DFT results

Formula & Space group & System & Theory & Result & measured \\
\hline
CdI2-type FeBr2 & P-3m1 & - & r2SCAN+rVV10 & lattice parameter a 3.702 Å; lattice parameter c 6.213 Å; mass density 4.856 g/cc; average nearest-neighbor distance 2.604 Å; average layer spacing d$_{avg}$ 6.213 Å & a = 3.74 Å (CdI2 type), density 4.64 g/cm³ (CdI2 type) \\
Re2S3Se & Pm & P substituting for Se, 1 in 4 & PBE+D3(BJ) & lattice parameter a 5.778 Å; cell length b 3.031 Å; lattice parameter c 6.325 Å; mean distance between the dopant and its 3 nearest neighbours 2.483 Å; relative change in volume per atom -1.216 % & - \\
Hf5SiN8 & F-43m & - & PBEsol & lattice parameter a 8.799 Å & - \\
Ga3Al2As5 & R3m & Sn substituting for As (site 2 of 5), 20% Sn & PBE & lattice parameter a 4.075 Å; lattice parameter c 51.72 Å; mean distance between the dopant and its 4 nearest neighbours 2.694 Å; relative change in volume per atom 4.756 % & - \\
cubic Co$_3$NiAl$_4$ & Im$\bar{3}$m, no. 229 & Mn-for-Ni substitution, substituted fraction x = 1/4 & PBE & lattice parameter a 5.730 Å; mean distance between the dopant and its 8 nearest neighbours 2.459 Å; relative change in volume per atom -0.061 % & - \\
orthorhombic CsAl$_3$ & F222, no. 22 & Sn-for-Al substitution (4-fold site), substituted fraction x = 1/18 & r2SCAN & lattice parameter a 9.236 Å; cell length b 9.289 Å; lattice parameter c 15.82 Å; mean distance between the dopant and its 4 nearest neighbours 2.765 Å; relative change in volume per atom 0.946 % & - \\
eta2-AlCu & - & - & LDA & lattice parameter a 11.83 Å; cell length b 4.015 Å; lattice parameter c 6.765 Å & - \\
tetragonal TiNbO$_4$ & I$\bar{4}$m2, no. 119 & - & PBEsol & lattice parameter a 3.902 Å; lattice parameter c 9.565 Å; mass density 4.671 g/cc; average nearest-neighbor distance 1.987 Å; shortest interatomic contact 1.987 Å & - \\